Computed values

With r2SCAN shifted to the HSE06 gap, we obtain for BaBr2·H2O (space group Pnma, #62) a refractive index n (λ → ∞) of 1.77, an optical permittivity ε_opt of 3.14, an index of refraction n for 589 nm light of 1.80, a long-wavelength birefringence of 0.012, a refractive-index anisotropy at 589 nm of 0.012 and a reciprocal dispersive power of 36.

With r2SCAN shifted to the HSE06 gap, we obtain for Sr6HoSc(BO3)6 (space group R-3, #148) a refractive index n (λ → ∞) of 1.72, an optical permittivity ε_opt of 2.95, an index of refraction n for 589 nm light of 1.74, a long-wavelength birefringence of 0.012, a refractive-index anisotropy at 589 nm of 0.013 and a reciprocal dispersive power of 63.